Calculated properties

Task: estimate the GW (G0W0 from r²SCAN) result for a tungsten substitutional on hafnium in polar orthorhombic HfO2 (space group Pca21) (1 in 8) (remark: doubtful).
Answer: calculated largest energy gap near the Fermi level 2.814 eV
Measurements on HfO2 (phase not stated) find a band gap of 6.0 eV (gate dielectric).

Q: What does r²SCAN+rVV10 give for a manganese substitutional on tantalum in C14 TaCo2 (1 in 12)?
A: The density of states N(E) averaged over approximately EF ± 0.4 eV is 1.159 states/eV per atom, the spin polarisation in the vicinity of the Fermi level is -17.89 %, the total magnetization of the cell is 40.53 Bohr magnetons and the maximum site-projected spin moment is 3.637 Bohr magnetons.

Q: What does PBEsol give for an antimony substitutional on selenium in Zn3Se2Te (space group Imm2) (1 in 10)?
A: The substitution energy E_sub is 2.2 eV.

Task: estimate the r²SCAN result for an indium substitutional on strontium (10-fold site) in palmierite-type Sr3V2O8 (1 in 6).
Answer: substitution energy E_sub 5.9 eV

Q: What does r²SCAN+rVV10 give for the (100) surface of CoPdNi (space group C2/m) (15.9 Å film)?
A: The work function φ is 4.7 eV.

Q: What does HSE06 give for the (010) surface of LaY5Sb6 (lanthanum yttrium antimonide) (space group C2/m) (13.1 Å film) (remark: doubtful: it includes the strain energy of another functional's geometry)?
A: The γ_surf is 1.1 J m-2.

Task: estimate the PBEsol result for the (10-11) surface of Sr4Te3 (strontium telluride) (space group R-3m) (11.9 Å film).
Answer: γ_surf 0.7 J m-2

Task: estimate the LDA result for ReSTe (space group P-1).
Answer: hole conductivity effective mass (directional harmonic mean) 0.603 m0

Task: estimate the rev-vdW-DF2 result for neutral interstitial tellurium in Hf3Sn2Se5Te5 (space group P1) (30-atom cell).
Answer: density of states N(E) averaged over approximately EF ± 0.4 eV 0.302 states/eV per atom

Q: What does TASK give for MgPt2Al intermetallic (space group I4/mmm)?
A: The density of states N(E) averaged over approximately EF ± 0.4 eV is 0.260 states/eV per atom.

Task: estimate the N12-SX result for a (110) thin film of MgLaNiAl intermetallic (about 8 Å thick (on the ordered crystal's own axes), with Tl for the outermost Al).
Answer: work function φ 3.9 eV

Q: What does HSE06 give for a neutral C interstitial in Sc8C3O (space group R-3m) (48-atom cell)?
A: The density of states N(E) averaged over approximately EF ± 0.4 eV is 0.363 states/eV per atom.